Simulation summary

formula  space group  method  elastic tensor component C11 [GPa]  elastic tensor component C12 [GPa]  elastic tensor component C13 [GPa]  elastic tensor component C33 [GPa]  elastic tensor component C44 [GPa]  elastic tensor component C66 [GPa]
Ir2TaZrCa  I-4m2, tetragonal  r²SCAN  205  124  112  208  37.4  72.9